Calculated properties

Rb₂CaHf₃O₈ (space group R3̄m, #166) was studied in r2SCAN meta-GGA, where its calculated density equals 5.92 g cm⁻³, its energy relative to the most stable decomposition products equals 61 meV atom⁻¹ and its cohesion energy equals 6.47 eV atom⁻¹.

Within r²SCAN, of the electrons alone, at long wavelengths, Rb2PdI2Br4 (space group I4/mmm) is found to have a linear birefringence of 2.254 and an index of refraction of 3.157.

KBaLaTi3O9 (space group Cm) was studied in r2SCAN meta-GGA, where its calculated band gap E_g equals 1.93 eV.

Within DD-RSH-CAM with spin-orbit coupling, RbNbCl₆ (space group R3̄, #148) is found to have a calculated bandgap difference (lowest direct − fundamental, DD-RSH-CAM) of 0.05 eV.

LiIr2Ge (space group Fm-3m) was studied in r2SCAN meta-GGA, where its line resistivity at 8 nm linewidth and 300 K (square cross-section, r2SCAN) equals 12.3 μΩ·cm.

Within HSE06 hybrid DFT, NaAuSe (space group Cmcm, #63) is found to have a calculated band gap E_g of 2.62 eV.

Within r2SCAN meta-GGA, NaMnBi (space group P4/nmm, #129) is found to have an electron effective mass in the lightest direction of 1.08 m_e, a heaviest principal electron mass of 1.09 m_e, an electron effective mass for density of states calculations of 2.14 m_e, an energy separation to the next conduction band at the CBM of 0.00 eV, a minimum energy separation to the next conduction band for states near the CBM of 0.00 eV and an abs(E_c↑ − E_c↓) of 0.00 eV.

Within r2SCAN meta-GGA, BaGe₅ (space group Imma, #74) is found to have a calculated density of 5.82 g cm⁻³, an energy relative to the most stable decomposition products of 123 meV atom⁻¹, a cohesion energy of 3.76 eV atom⁻¹ and a DOS(E_F) of 0.21 per eV per atom.